crystal & space group & system & method & calculated band gap [eV] & expt. \\
\hline
Br1 Cl1 F1 H3 Pb1 & Pnma & at 4 GPa & r²SCAN+D3(BJ) & 2.38 & - \\
Al2 Pt2 Zn1 & P-3m1 & at 8 GPa & vdW-DF3-opt2 & 0.00 & - \\
C4 Co1 Hg1 N4 Se4 & I-4 & - & evGW@r²SCAN & 3.93 & - \\
Mg2 Pb4 Se5 Te1 & P-3m1 & (11-20) biaxial strain, ε = +2.4% & PBEsol & 0.19 & - \\
PbSe & P63mc & - & M06-SX & 0.40 & PbSe (cubic, Fm-3m): band gap 0.27 eV (300 K) \\
Al1 Pt2 Ti1 & P4/mmm & - & PBEsol & 0.00 & - \\
C2Cl3N & P21/c & at 1.5 GPa & HSE06+D3(BJ) & 5.85 & - \\
C$_4$H$_{12}$Br$_4$FeAs & F-43m & at 2 GPa & HSE06+D3 & 2.94 & - \\
Hg1 Mn3 Se3 Te1 & P3m1 & AFM, alternating (11-20) planes & HSE06 & 1.35 & - \\
C1 Li1 N1 & Pnma & - & PBEsol & 5.50 & - \\
Al1 Ga1 Ge2 Mn2 & Imma & AFM, alternating (110) planes & AM05 & 0.00 & - \\
B2 Ga1 N1 Sb2 & P3m1 & - & r2SCAN & 0.00 & - \\
Cs2 In1 Sb1 & P2$_1$/m & under uniaxial strain of -1% in the [010] direction & mTASK & 1.10 & - \\
tetragonal BaTiO$_3$ & - & - & SCAN & 2.24 & band gap 3.1 eV (undoped, approximate) \\
Ca2 Mg1 O6 Rh1 & R-3 & in the Sr$_2$MgRhO$_6$ lattice & r2SCAN & 0.19 & - \\
zincblende CdS & F-43m & - & PBE0 & 2.63 & band gap 2.4 eV (zincblende, 300 K, direct) \\
Li6Si & R-3m & - & PBEsol & 0.00 & - \\
Cu3 Lu1 O12 V4 & Im-3 & - & PBEsol & 0.00 & - \\
Al1 Co3 Ni4 & P2/m & in the Co$_3$CuNi$_4$ lattice & HSE06 & 0.00 & - \\
Br1 Cl1 Na6 O2 & Cmmm & - & PBEsol & 1.98 & - \\
O6 Si2 Ti1 & C2 & - & GW (G₀W₀@PBEsol) & 7.34 & - \\
Au8 Tl1 Zn2 & C2/m & - & LDA & 0.00 & - \\
Rh4Sb4SeS3 & R3 & +1.5% biaxial strain in the (0001) plane & HSE06 & 1.35 & - \\
NaCu2VSe4 & P-42m & - & HSE06 & 1.68 & - \\